{"compound": "bilayer of boron phosphide on WSSe (Se-W-S from the bottom) in AbA Bc stacking", "system": "registry given bottom first, anions in caps, strained to a shared lattice constant a", "method": "DFT-LDA", "remark": "not checked against measurements", "VB edge position relative to E_vac on the upper side [eV]": -5.367, "conduction band edge E_c relative to the vacuum level on the upper side [eV]": -4.632}
{"compound": "stack of two α-In2Se3-type Ga2Te3 quintuple layers in the AbBcA BaCcB configuration with their tetrahedrally coordinated sides at the outer surfaces", "system": "sites labeled bottom to top, uppercase for anions and lowercase for cations", "method": "rev-vdW-DF2 with spin-orbit coupling", "remark": "not checked against measurements; rough, as the gap is nearly or fully closed; a layer's own planes slip at some shifts, so it may keep its form only by symmetry", "valence band maximum at the Γ point with respect to the top-surface vacuum level [eV]": -4.434, "projected weight of the highest-energy valence band state on layer 1 from the bottom [%]": 71, "projected weight of the highest-energy valence band state on layer 2 from the bottom [%]": 29, "energy of the conduction band bottom at 0.87 of the Γ-to-M distance, measured from the vacuum level above [eV]": -4.500, "layer 1 character of the conduction-band minimum (bottom layer = 1) [%]": 30, "layer 2 character of the conduction-band minimum (bottom layer = 1) [%]": 70}